We ran r2SCAN+rVV10 with the RPA's correction on a neutral Cd vacancy in Ag$_{2}$CdSe$_{4}$Si (space group I$\bar{4}$2m, No. 121) and found that its Cd vacancy formation energy with RPA correction is 2.67 eV.
When a neutral Cd vacancy in chalcopyrite cadmium tin phosphide is calculated with r2SCAN with the RPA's correction, the Cd vacancy formation energy with RPA correction is 3.15 eV.